Computed values

Within r2SCAN, a single magnesium impurity atom in L10 PtMn (remark: it replaces Mn; with a chemical potential of -1.23 eV for the replaced atom) is found to have an impurity solution energy relative to its pure element of -1.38 eV.
A random alloy of CaAu0.25Cu0.75In2 (space group Cmcm) was studied in r2SCAN, where its average volume per atom equals 23 Å3/atom.